{"formula": "FrCsTeCl6", "sg": "F-43m, #216", "xc": "PET-MAD-S 1.6 (machine-learned potential)", "aggregate shear-wave velocity VS [km/s]": 1.359, "ΘD (elastic) [K]": 142.6}
{"formula": "Sc6PtBi2", "sg": "P31m, #157", "case": "neutral scandium self-interstitial, 27-atom cell, chemical potentials of the pure elements", "xc": "HSE06", "remark": "doubtful: it includes the strain energy of another functional's geometry", "formation energy E_f [eV]": 2.7}
{"formula": "Mg3HfPd4", "sg": "P4/mmm", "xc": "PET-OMat-S (machine-learned potential)", "Voigt–Reuss–Hill shear modulus [GPa]": 20.68, "Hill Young's modulus EH [GPa]": 57.79, "c11 [GPa]": 97.47, "c12 [GPa]": 91.07, "c13 [GPa]": 90.88, "c33 [GPa]": 101.9}
{"formula": "Ti7Co3", "sg": "P63mc, #186", "case": "neutral titanium self-interstitial, 40-atom supercell", "xc": "r²SCAN", "maximum change in position of a host atom [Å]": 0.429}